Ti2PdZn (P4/mmm), +1% biaxial strain in the (001) plane | PBE | volume per atom 15.8 Å³ per atom
Ca2ZrTiO6 (P4/mmm) | SevenNet-l3i5 (machine-learned potential) (remark: without LO-TO splitting) | highest phonon wavenumber at q = 0 (without LO–TO splitting) 833 cm-1
ordered Sn$_{0.5}$Ge$_{0.5}$S$_2$ (P$\bar{3}$m1) | r2SCAN+rVV10 | m$_h$* (harmonic average over directions) 0.663 m_e
InGaTiAs$_3$ (P3m1) | SevenNet-0 (machine-learned potential) | elastic tensor component C$_{44}$ 12.18 GPa
GaAl$_2$SbAs$_2$ (P3m1) | PET-OMAD-S (machine-learned potential) | volume per atom 24.9 Å³ per atom
ordered P$_2$S$_{1.5}$Se$_{1.5}$ (Cm), (001)-plane biaxial strain: -1.2% | RPBE+D3 (remark: doubtful) | DOS near E$_F$ (about ±0.2 eV) 0.081 states/eV per atom
α-SnO (P4/nmm), -2.25% biaxial strain in the (001) plane | PBE+D3(BJ) | cell length a 3.751 Å | lattice parameter c 4.825 Å | density 6.591 g/cc | average nearest-neighbour interatomic distance 2.220 Å | shortest O–neighbor distance in the first coordination shell 2.220 Å | maximum first-shell bond length around oxygen 2.220 Å; vs experiment: unstrained SnO (romarchite, P4/nmm): a = 3.79, c = 4.83 Å; unstrained SnO (tetragonal, P4/nmm): density = 6.45 g/cm³ (298 K)
EuB$_2$Se$_4$ (R$\bar{3}$) | PBE+U | net magnetization 1.00 μB per atom
Sn3GeSi2N8 (Pm), +1.5% biaxial strain in the (100) plane, other dimensions held | PBEsol | strain energy per atom 5.862 meV per atom | avg. in-plane stress (+ = tension) 4.776 GPa
Cs2LiSbI6 (Fm-3m, no. 225), +1.5% biaxial strain in the (001) plane | PBEsol | electron band mass 0.34 m_e
ordered SrHf$_{0.5}$Ti$_{0.5}$O$_3$ (P4/mmm) | PBEsol | arithmetic mean of the Voigt and Reuss shear moduli 110.0 GPa | VRH-averaged elastic modulus E 274.1 GPa | elastic tensor component C$_{11}$ 322.6 GPa | elastic tensor component C$_{12}$ 129.1 GPa | elastic tensor component C$_{13}$ 88.28 GPa
ordered Ge$_{0.25}$Si$_{0.75}$ (P3m1), (0001)-plane biaxial strain: -3% | GFN1-xTB (tight binding) | volume per atom 21.6 Å³ per atom
ordered Cd$_{0.25}$Zn$_{0.75}$Se$_{0.5}$Te$_{0.5}$ (Pm), under 0.5 GPa pressure | LDA (remark: doubtful) | m$_h$* (harmonic average over directions) 0.441 m_e
NiCu$_4$Al$_2$ (R3m) | EAM (force field) (remark: doubtful: it relaxed to a cell whose proportions differ from the given one's by over 8%) | wavenumber of the lowest-lying optical phonon at the Brillouin zone centre (negative if imaginary) 31.72 cm-1
In$_2$NAs (R3m), (0001)-plane biaxial strain: -2% | PBE | DOS near E$_F$ (about ±0.2 eV) 0.207 states/eV per atom | avg. Fermi velocity v$_F$ 3.724 10⁵ m/s | strain energy per atom 7.174 meV per atom | avg. in-plane stress (+ = tension) -2.624 GPa
AuCu$_7$O$_4$ (C2/m) | PBE+D3(BJ) (remark: doubtful: it includes the strain energy of another functional's geometry) | formation energy from the elements -0.26 eV per atom
SnZnSeTe, sheet | WC (remark: doubtful) | work function 4.83 eV
Ta$_2$TiC$_2$ (R$\bar{3}$m) | WC | total DOS at the Fermi energy 0.230 states/eV per atom
ordered ZnS$_{0.5}$Se$_{0.25}$Te$_{0.25}$ (P3m1), P3m1 atomic arrangement with 10% mixed pairs | PET-MAD-S 1.6+D3(BJ) (machine-learned potential) | energy measured from that of the P3m1 ordering with an unlike-pair fraction of 20% 0.090 meV per atom
Ga$_4$Al$_4$N$_7$As (Pm), under 3 GPa pressure | PBE+D3 | DOS near E$_F$ (about ±0.4 eV) 0.054 states/eV per atom
BeGeCTe (I2$_1$2$_1$2$_1$) | PET-MAD-S 1.6 (machine-learned potential) | incompressibility 95 GPa
BaZrPb$_2$O$_7$ (Imma) | SevenNet-l3i5 (machine-learned potential) | formation energy from the elements -1.81 eV per atom
La$_2$Y$_2$N$_3$F$_3$ (Pm) | HSE06@PBE | theoretical VBM–CBM gap 2.34 eV
antifluorite Rb$_2$Se (Fm$\bar{3}$m), (110)-plane biaxial strain: +1.6% | PBE0@PBE | theoretical lowest direct bandgap 3.521 eV
ordered Sn$_{0.75}$Si$_{0.25}$O$_2$ (C2/m) | PBEsol | electron band mass 0.22 m_e
Eu$_3$Sb$_5$O$_{12}$ (I$\bar{4}$3m) | r2SCAN0 | net magnetization 0.90 μB per atom
ScRh$_6$C$_2$Te$_2$ (Pm) | PBE (remark: doubtful: it includes the strain energy of another functional's geometry) | formation energy from the elements -0.12 eV per atom
Ti2W2Cu (Cm), +2% uniaxial strain along [010] | PBEsol | theoretical VBM–CBM gap 0.00 eV
CuTlO2 (P63/mmc), at 12 GPa | PBE | enthalpy relative to the P4/mmm phase 30.60 meV per atom
SnS$_2$, 2D slab, uniaxial strain ε$_{xx}$ = +0.8%, x ∥ shortest lattice vector | PET-OMat-S (machine-learned potential) | strain energy per atom 0.464 meV per atom | uniaxial stress as force per unit width (positive for tension) 0.483 N/m
EuCoAl (Pnma) | PBE+U | net magnetization 2.32 μB per atom
Y$_2$GeO$_5$ (C2/c), (100)-plane biaxial strain: +1.2% | PBEsol | electron band mass 0.46 m_e